tetragonal (P42/nmc) Hf₀.₅Zr₀.₅O₂ co-doped with 6.25 at.% Al and 6.25 at.% Ta (cation basis), σ = 0, single SQS configuration, Hf₁₄Zr₁₄Al₂Ta₂O₆₄ by DFT-r2SCAN (remark: not checked against measurements; the tetragonal cell is distorted, and is tetragonal only on average) => shortest axis of the pseudocubic unit cell 5.057 Å, b_pc (a_pc ≤ b_pc ≤ c_pc) 5.089 Å, length of the longest pseudocubic cell edge 5.261 Å
tetragonal (P42/nmc) ZrO2 with Sc on 12.5% of the cation sites and F on 6.25% of the anion sites, stress-free, one quasi-random Zr28Sc4O60F4 cell by DFT (LDA) (remark: not checked against measurements) => shortest axis of the pseudocubic unit cell 5.034 Å, b_pc (a_pc ≤ b_pc ≤ c_pc) 5.034 Å, length of the longest pseudocubic cell edge 5.116 Å
chromium-doped ZrO₂, monoclinic P21/c polymorph, 18.8% cation-site substitution, 4.69% of O sites vacant as compensation, σ = 0, single SQS configuration, Zr₂₆Cr₆O₆₁ by DFT-HSE06 (remark: not checked against measurements) => shortest axis of the pseudocubic unit cell 5.117 Å, b_pc (a_pc ≤ b_pc ≤ c_pc) 5.122 Å, length of the longest pseudocubic cell edge 5.282 Å
Ti-doped monoclinic Hf₀.₅Zr₀.₅O₂ (P21/c) with 6.25% of cation sites substituted, film constrained in plane to the (001) net of the polar phase, biaxially strained by -3%, own lowest-energy orientation, alloy modeled by one Hf₁₅Zr₁₅Ti₂O₆₄ SQS by DFT-r2SCAN (remark: not checked against measurements) => shortest axis of the pseudocubic unit cell 4.880 Å, b_pc (a_pc ≤ b_pc ≤ c_pc) 5.107 Å, length of the longest pseudocubic cell edge 5.407 Å
La,Sc-codoped t-Hf₀.₅Zr₀.₅O₂ (P42/nmc) with 3.12% La and 3.12% Sc on the cation sublattice and 1.56% of O sites vacant for charge compensation, σ = 0, single SQS configuration, Hf₁₅Zr₁₅LaScO₆₃ by DFT (LDA) (remark: not checked against measurements; the tetragonal cell is distorted, and is tetragonal only on average) => shortest axis of the pseudocubic unit cell 5.047 Å, b_pc (a_pc ≤ b_pc ≤ c_pc) 5.050 Å, length of the longest pseudocubic cell edge 5.117 Å
antipolar orthorhombic (Pbca) HfO2 with Y on 3.12% of the cation sites and Ta on 3.12% of the cation sites, stress-free, one quasi-random Hf30YTaO64 cell by r2SCAN+rVV10 (remark: not checked against measurements) => shortest axis of the pseudocubic unit cell 4.997 Å, b_pc (a_pc ≤ b_pc ≤ c_pc) 5.053 Å, length of the longest pseudocubic cell edge 5.223 Å
Fe-doped, O-deficient tetragonal ZrO₂ (P42/nmc) with Fe on 12.5% of cation sites and compensating vacancies on 3.12% of O sites, σ = 0, single SQS configuration, Zr₂₈Fe₄O₆₂ by DFT (LDA) (remark: not checked against measurements; the tetragonal cell is distorted, and is tetragonal only on average) => shortest axis of the pseudocubic unit cell 5.020 Å, b_pc (a_pc ≤ b_pc ≤ c_pc) 5.057 Å, length of the longest pseudocubic cell edge 5.093 Å
orthorhombic antipolar ZrO₂ (space group No. 61, Pbca) containing lutetium on 18.8% of its cation sites and charge-balancing oxygen vacancies on 4.69% of its O sites, σ = 0, single SQS configuration, Zr₂₆Lu₆O₆₁ by DFT-r2SCAN (remark: not checked against measurements; a more distorted form of the stress-free antipolar phase is lower) => shortest axis of the pseudocubic unit cell 5.119 Å, b_pc (a_pc ≤ b_pc ≤ c_pc) 5.136 Å, length of the longest pseudocubic cell edge 5.253 Å
tetragonal (P42/nmc) Hf0.5Zr0.5O2, clamped to the polar phase's (111) plane at -2% biaxial strain, in its own lowest orientation, one quasi-random Hf16Zr16O64 cell by DFT (LDA) (remark: not checked against measurements; the tetragonal cell is distorted, and is tetragonal only on average) => shortest axis of the pseudocubic unit cell 5.069 Å, b_pc (a_pc ≤ b_pc ≤ c_pc) 5.071 Å, length of the longest pseudocubic cell edge 5.188 Å
gallium-doped ZrO₂, monoclinic P21/c polymorph, 12.5% cation-site substitution, 3.12% of O sites vacant as compensation, film constrained in plane to the (001) net of the polar phase, biaxially strained by 0%, own lowest-energy orientation, alloy modeled by one Zr₂₈Ga₄O₆₂ SQS by r2SCAN+rVV10 (remark: not checked against measurements) => shortest axis of the pseudocubic unit cell 5.043 Å, b_pc (a_pc ≤ b_pc ≤ c_pc) 5.227 Å, length of the longest pseudocubic cell edge 5.262 Å
tetragonal (P42/nmc) ZrO2 with Y on 6.25% of the cation sites and compensating vacancies on 1.56% of the O sites, clamped to the polar phase's (111) plane at +2% biaxial strain, in its own lowest orientation, one quasi-random Zr30Y2O63 cell by DFT-r2SCAN (remark: not checked against measurements; the tetragonal cell is distorted, and is tetragonal only on average) => shortest axis of the pseudocubic unit cell 5.138 Å, b_pc (a_pc ≤ b_pc ≤ c_pc) 5.153 Å, length of the longest pseudocubic cell edge 5.261 Å
P42/nmc tetragonal ZrO₂ containing 6.25% silicon on the metal sites, σ = 0, single SQS configuration, Zr₃₀Si₂O₆₄ by DFT-r2SCAN (remark: not checked against measurements) => shortest axis of the pseudocubic unit cell 5.071 Å, b_pc (a_pc ≤ b_pc ≤ c_pc) 5.082 Å, length of the longest pseudocubic cell edge 5.232 Å
strontium-doped ZrO₂, monoclinic P21/c polymorph, 6.25% cation-site substitution, 3.12% of O sites vacant as compensation, film constrained in plane to the (001) net of the polar phase, biaxially strained by 0%, own lowest-energy orientation, alloy modeled by one Zr₃₀Sr₂O₆₂ SQS by DFT-r2SCAN (remark: not checked against measurements) => shortest axis of the pseudocubic unit cell 5.079 Å, b_pc (a_pc ≤ b_pc ≤ c_pc) 5.310 Å, length of the longest pseudocubic cell edge 5.346 Å
monoclinic (P21/c) Hf0.5Zr0.5O2 with La on 12.5% of the cation sites and compensating vacancies on 3.12% of the O sites, clamped to the polar phase's (001) plane at 0% biaxial strain, in its own lowest orientation, one quasi-random Hf14Zr14La4O62 cell by DFT (LDA) (remark: not checked against measurements) => shortest axis of the pseudocubic unit cell 5.067 Å, b_pc (a_pc ≤ b_pc ≤ c_pc) 5.228 Å, length of the longest pseudocubic cell edge 5.291 Å
HfO₂ (polar orthorhombic Pca2₁) doped with Mg on 3.12% of the cation sublattice and charge-balanced by vacancies on 1.56% of O sites, film constrained in plane to the (111) net of the polar phase, biaxially strained by +1%, own lowest-energy orientation, alloy modeled by one Hf₃₁MgO₆₃ SQS by DFT-PBEsol (remark: not checked against measurements) => shortest axis of the pseudocubic unit cell 5.041 Å, b_pc (a_pc ≤ b_pc ≤ c_pc) 5.066 Å, length of the longest pseudocubic cell edge 5.247 Å
Gd,Ga-codoped t-ZrO₂ (P42/nmc) with 6.25% Gd and 6.25% Ga on the cation sublattice and 3.12% of O sites vacant for charge compensation, σ = 0, single SQS configuration, Zr₂₈Gd₂Ga₂O₆₂ by r2SCAN+rVV10 (remark: not checked against measurements) => shortest axis of the pseudocubic unit cell 5.093 Å, b_pc (a_pc ≤ b_pc ≤ c_pc) 5.134 Å, length of the longest pseudocubic cell edge 5.135 Å
orthorhombic antipolar Hf₀.₅Zr₀.₅O₂ (space group No. 61, Pbca) containing scandium on 6.25% of its cation sites and charge-balancing oxygen vacancies on 1.56% of its O sites, film constrained in plane to the (111) net of the polar phase, biaxially strained by -2%, own lowest-energy orientation, alloy modeled by one Hf₁₅Zr₁₅Sc₂O₆₃ SQS by DFT (LDA) (remark: not checked against measurements) => shortest axis of the pseudocubic unit cell 4.942 Å, b_pc (a_pc ≤ b_pc ≤ c_pc) 4.992 Å, length of the longest pseudocubic cell edge 5.143 Å
indium and niobium co-doped Hf₀.₅Zr₀.₅O₂, antipolar orthorhombic phase (Pbca), at 12.5% and 12.5% of cation sites, respectively, σ = 0, single SQS configuration, Hf₁₂Zr₁₂In₄Nb₄O₆₄ by r2SCAN+rVV10 (remark: not checked against measurements) => shortest axis of the pseudocubic unit cell 5.000 Å, b_pc (a_pc ≤ b_pc ≤ c_pc) 5.063 Å, length of the longest pseudocubic cell edge 5.228 Å
cerium-doped ZrO₂, antipolar orthorhombic phase (Pbca), dopant concentration 6.25% of cation sites, film constrained in plane to the (111) net of the polar phase, biaxially strained by -1%, own lowest-energy orientation, alloy modeled by one Zr₃₀Ce₂O₆₄ SQS by DFT-PBEsol (remark: not checked against measurements) => shortest axis of the pseudocubic unit cell 5.043 Å, b_pc (a_pc ≤ b_pc ≤ c_pc) 5.078 Å, length of the longest pseudocubic cell edge 5.244 Å
Pb-doped, O-deficient tetragonal Hf₀.₅Zr₀.₅O₂ (P42/nmc) with Pb on 6.25% of cation sites and compensating vacancies on 3.12% of O sites, σ = 0, single SQS configuration, Hf₁₅Zr₁₅Pb₂O₆₂ by r2SCAN+rVV10 (remark: not checked against measurements; the tetragonal cell is distorted, and is tetragonal only on average) => shortest axis of the pseudocubic unit cell 5.116 Å, b_pc (a_pc ≤ b_pc ≤ c_pc) 5.125 Å, length of the longest pseudocubic cell edge 5.178 Å
La,Ga-codoped t-ZrO₂ (P42/nmc) with 3.12% La and 3.12% Ga on the cation sublattice and 1.56% of O sites vacant for charge compensation, σ = 0, single SQS configuration, Zr₃₀LaGaO₆₃ by DFT (LDA) (remark: not checked against measurements) => shortest axis of the pseudocubic unit cell 5.058 Å, b_pc (a_pc ≤ b_pc ≤ c_pc) 5.066 Å, length of the longest pseudocubic cell edge 5.078 Å
cobalt-doped HfO₂, monoclinic P21/c polymorph, 3.12% cation-site substitution, 1.56% of O sites vacant as compensation, σ = 0, single SQS configuration, Hf₃₁CoO₆₃ by DFT-r2SCAN (remark: not checked against measurements) => shortest axis of the pseudocubic unit cell 5.118 Å, b_pc (a_pc ≤ b_pc ≤ c_pc) 5.171 Å, length of the longest pseudocubic cell edge 5.294 Å
ZrO₂ (polar orthorhombic Pca2₁) doped with Ba on 3.12% of the cation sublattice and charge-balanced by vacancies on 1.56% of O sites, film constrained in plane to the (001) net of the polar phase, biaxially strained by +2%, own lowest-energy orientation, alloy modeled by one Zr₃₁BaO₆₃ SQS by DFT (LDA) (remark: not checked against measurements) => shortest axis of the pseudocubic unit cell 4.954 Å, b_pc (a_pc ≤ b_pc ≤ c_pc) 5.117 Å, length of the longest pseudocubic cell edge 5.337 Å
monoclinic (P21/c) Hf0.5Zr0.5O2 with Ca on 3.12% of the cation sites and compensating vacancies on 1.56% of the O sites, clamped to the polar phase's (001) plane at -1% biaxial strain, in its own lowest orientation, one quasi-random Zr16Hf15CaO63 cell by r2SCAN+rVV10 (remark: not checked against measurements) => shortest axis of the pseudocubic unit cell 4.994 Å, b_pc (a_pc ≤ b_pc ≤ c_pc) 5.200 Å, length of the longest pseudocubic cell edge 5.320 Å
m-phase Hf₀.₅Zr₀.₅O₂ (P21/c) containing aluminum at 12.5% and niobium at 12.5% of all cations, σ = 0, single SQS configuration, Hf₁₂Zr₁₂Al₄Nb₄O₆₄ by DFT-r2SCAN (remark: not checked against measurements) => shortest axis of the pseudocubic unit cell 5.069 Å, b_pc (a_pc ≤ b_pc ≤ c_pc) 5.087 Å, length of the longest pseudocubic cell edge 5.319 Å
monoclinic (P21/c) HfO2 with Zr on 75% of the cation sites, with the dopants filling adjacent cation planes in turn, normal to the polar phase's a axis, stress-free, Zr24Hf8O64 cell by DFT (LDA) => shortest axis of the pseudocubic unit cell 5.075 Å, b_pc (a_pc ≤ b_pc ≤ c_pc) 5.171 Å, length of the longest pseudocubic cell edge 5.234 Å
nonpolar orthorhombic Pbcn polymorph of HfO₂ in which Y occupies 3.12% of the metal positions and F occupies 1.56% of the anion positions, σ = 0, single SQS configuration, Hf₃₁YO₆₃F by r2SCAN+rVV10 (remark: not checked against measurements) => shortest axis of the pseudocubic unit cell 4.916 Å, b_pc (a_pc ≤ b_pc ≤ c_pc) 5.213 Å, length of the longest pseudocubic cell edge 5.714 Å
Ti-doped monoclinic ZrO₂ (P21/c) with 12.5% of cation sites substituted, σ = 0, single SQS configuration, Zr₂₈Ti₄O₆₄ by DFT-r2SCAN (remark: not checked against measurements) => shortest axis of the pseudocubic unit cell 5.112 Å, b_pc (a_pc ≤ b_pc ≤ c_pc) 5.184 Å, length of the longest pseudocubic cell edge 5.309 Å
monoclinic (P21/c) ZrO₂ with La on 3.12% and Gd on 3.12% of cation sites and compensating vacancies on 1.56% of O sites, σ = 0, single SQS configuration, Zr₃₀LaGdO₆₃ by DFT (LDA) (remark: not checked against measurements) => shortest axis of the pseudocubic unit cell 5.107 Å, b_pc (a_pc ≤ b_pc ≤ c_pc) 5.207 Å, length of the longest pseudocubic cell edge 5.256 Å
antipolar Pbca HfO₂ co-doped with 3.12% Y and 3.12% Gd on the cation sublattice and charge-compensated by 1.56% vacancies on the O sublattice, σ = 0, single SQS configuration, Hf₃₀YGdO₆₃ by DFT (LDA) (remark: not checked against measurements) => shortest axis of the pseudocubic unit cell 4.966 Å, b_pc (a_pc ≤ b_pc ≤ c_pc) 5.030 Å, length of the longest pseudocubic cell edge 5.191 Å
antipolar orthorhombic (Pbca) HfO2 with Se on 6.25% of the anion sites, Hf₃₂O₆₀Se₄ supercell, zero stress by r2SCAN+rVV10 (remark: not checked against measurements) => shortest axis of the pseudocubic unit cell 5.069 Å, b_pc (a_pc ≤ b_pc ≤ c_pc) 5.122 Å, length of the longest pseudocubic cell edge 5.317 Å
tetragonal (P42/nmc) Hf0.5Zr0.5O2 with S on 6.25% of the anion sites, σ = 0, single SQS configuration, Hf₁₆Zr₁₆O₆₀S₄ by DFT-r2SCAN (remark: not checked against measurements; the tetragonal cell is distorted, and is tetragonal only on average) => shortest axis of the pseudocubic unit cell 5.158 Å, b_pc (a_pc ≤ b_pc ≤ c_pc) 5.181 Å, length of the longest pseudocubic cell edge 5.319 Å